Computed values

| crystal | system | method | remark | log10 D (cm²/s) at 100 °C, E$_{F}$ at the CBM, with trapping in charge state 0 | log10 D (cm²/s) at 200 °C, E$_{F}$ at the CBM, with trapping in charge state 0 | log10 D (cm²/s) at 300 °C, E$_{F}$ at the CBM, with trapping in charge state 0 | log10 D (cm²/s) at 400 °C, E$_{F}$ at the CBM, with trapping in charge state 0 |
|---|---|---|---|---|---|---|---|
| low-density a-InGaZnO$_{4}$ containing one V_O, ρ = 5.53 g cm⁻³ | 168-atom sample no. 7 | DD-PBE0 + transition-state theory with r2SCAN prefactors | a learned potential made the glass; not checked against measurements | -35.0 | -27.6 | -22.8 | -19.3 |